Calculated properties

We ran HISS on double half-Heusler Ti<sub>2</sub>Ni<sub>2</sub>InSb and found that its bulk modulus is 147 GPa.
We ran HSE06 on 2H-GaAs (-1.5% biaxial strain in the (11-20) plane) and found that its calculated minimum direct band gap is 1.254 eV, its strain energy is 5.245 meV per atom and its ⟨σ<sub>∥</sub>⟩ (tension positive) is -2.474 GPa. When unstrained GaAs (sphalerite, F-43m) is measured, the band gap is 1.42 eV (298 K).